Computed values

Compound & Symmetry & System & Theory & Remark & Result \\
\hline
ordered Sc0.5Ga0.5N & P3m1, no. 156 & +3% (11-20) biaxial strain & MACE-MPA-0 (machine-learned potential) & - & E_strained − E_unstrained 14.09 meV/atom; direction-averaged in-plane stress σ_ip (positive for tension) 5.825 GPa \\
MgSnO3 & R3c & -3% uniaxial strain along [0001] & GGA-PBE & - & E_strained − E_unstrained 6.537 meV/atom; longitudinal stress in uniaxial tension (+) or compression (−) -6.054 GPa \\
Fe3Co3Ni4 & P4mm & +1% uniaxial strain along [001] & MEAM (force field) & - & E_strained − E_unstrained 0.766 meV/atom; longitudinal stress in uniaxial tension (+) or compression (−) 2.176 GPa \\
SrI2 (strontium diiodide) & Fm-3m, no. 225 & -1.5% (001) biaxial strain & SevenNet-0 (machine-learned potential) & - & E_strained − E_unstrained 2.974 meV/atom; direction-averaged in-plane stress σ_ip (positive for tension) -0.747 GPa \\
copper monobromide-IV & P4/nmm, no. 129 & +0.75% (001) biaxial strain & PBE+D3(BJ) & doubtful: the cell may not be fully relaxed & E_strained − E_unstrained -0.346 meV/atom; direction-averaged in-plane stress σ_ip (positive for tension) 0.635 GPa \\
Y2O2Se (yttrium oxyselenide) & P-3m1, no. 164 & uniaxial strain ∥ [0001]: -2% & SevenNet-l3i5 (machine-learned potential) & - & E_strained − E_unstrained 3.046 meV/atom; longitudinal stress in uniaxial tension (+) or compression (−) -2.743 GPa \\
MgZnSiO4 & Imma, no. 74 & uniaxial strain ∥ [010]: +2.4% & GGA-PBEsol & - & E_strained − E_unstrained 3.755 meV/atom; longitudinal stress in uniaxial tension (+) or compression (−) 5.354 GPa \\
ordered Si0.5Ge0.5 & P3m1, no. 156 & uniaxial strain ∥ [1-100]: -0.5% & Tersoff (force field) & - & E_strained − E_unstrained 0.244 meV/atom; longitudinal stress in uniaxial tension (+) or compression (−) -0.734 GPa \\
CsCl-type CuZr & - & -1% (111) biaxial strain & PET-MAD-S 1.6 (machine-learned potential) & - & E_strained − E_unstrained 1.582 meV/atom; direction-averaged in-plane stress σ_ip (positive for tension) -1.453 GPa \\
SnSi5Ge6 & P3m1 & -1.5% biaxial strain in the (0001) plane & SevenNet-l3i5 (machine-learned potential) & - & E_strained − E_unstrained 4.404 meV/atom; direction-averaged in-plane stress σ_ip (positive for tension) -2.061 GPa \\
ordered PbTe0.25Se0.75 & Pm-3m, no. 221 & under uniaxial strain of -3.6% in the [111] direction, other dimensions fixed & GFN1-xTB (tight binding) & - & E_strained − E_unstrained 13.29 meV/atom; longitudinal stress in uniaxial tension (+) or compression (−) -4.385 GPa \\
ordered CoGe0.5Si0.5 & P2_1, no. 4 & uniaxial strain ∥ [001]: +1.2% & PET-MAD-S 1.6+D3(BJ) (machine-learned potential) & - & E_strained − E_unstrained 1.248 meV/atom; longitudinal stress in uniaxial tension (+) or compression (−) 2.921 GPa \\
cubic strontium zirconium trioxide & - & +2% (111) biaxial strain & MACE-MPA-0 (machine-learned potential) & - & E_strained − E_unstrained 9.633 meV/atom; direction-averaged in-plane stress σ_ip (positive for tension) 5.150 GPa \\
InGa6As7 & R3m, no. 160 & -0.8% (11-20) biaxial strain & PET-MAD-S 1.6+D3(BJ) (machine-learned potential) & - & E_strained − E_unstrained 1.224 meV/atom; direction-averaged in-plane stress σ_ip (positive for tension) -1.097 GPa \\
ordered In0.5Ga0.5AlO3 & R3, no. 146 & +0.8% (0001) biaxial strain & GGA-PBE & - & E_strained − E_unstrained 1.651 meV/atom; direction-averaged in-plane stress σ_ip (positive for tension) 3.581 GPa \\
Ta4WTi2C7 & Cm, no. 8 & under biaxial strain of -2.4% in the (001) plane, other dimensions fixed & r²SCAN & - & E_strained − E_unstrained 32.04 meV/atom; direction-averaged in-plane stress σ_ip (positive for tension) -20.71 GPa \\
ZrGeTe & P4/nmm, no. 129 & uniaxial strain ∥ [001]: +2.4% & PBE+D3(BJ) & - & E_strained − E_unstrained 2.313 meV/atom; longitudinal stress in uniaxial tension (+) or compression (−) 1.770 GPa \\
ordered Sn0.5Si0.5O2 & P2, no. 3 & under biaxial strain of +1.6% in the (100) plane, other dimensions fixed & MACE-MPA-0 (machine-learned potential) & - & E_strained − E_unstrained 1.722 meV/atom; direction-averaged in-plane stress σ_ip (positive for tension) 1.133 GPa \\
MgZn2O3 & Cmc2_1, no. 36 & uniaxial strain ∥ [010]: +0.8% & PET-OMat-S (machine-learned potential) & - & E_strained − E_unstrained 0.319 meV/atom; longitudinal stress in uniaxial tension (+) or compression (−) 1.020 GPa \\
ordered W0.75Mo0.25S0.75Se1.25 & P3m1, no. 156 & under uniaxial strain of -3% in the [11-20] direction, other dimensions fixed & GFN1-xTB (tight binding) & - & E_strained − E_unstrained 9.973 meV/atom; longitudinal stress in uniaxial tension (+) or compression (−) -6.102 GPa \\
cubic boron monoarsenide & - & -0.5% (001) biaxial strain & GGA-PBE & - & E_strained − E_unstrained 0.682 meV/atom; direction-averaged in-plane stress σ_ip (positive for tension) -1.527 GPa \\
RuCuAl & F-43m, no. 216 & -1.5% (111) biaxial strain & RPBE & - & E_strained − E_unstrained 2.214 meV/atom \\
ZrS2 & - & sheet, +1.5% biaxial strain in its plane & r²SCAN & - & E_strained − E_unstrained 5.040 meV/atom; average in-plane stress (tensile positive) 1.381 N/m \\
TaNbC & P-3m1, no. 164 & -1.5% (11-20) biaxial strain & PET-OMat-S (machine-learned potential) & - & E_strained − E_unstrained 9.260 meV/atom; direction-averaged in-plane stress σ_ip (positive for tension) -7.182 GPa \\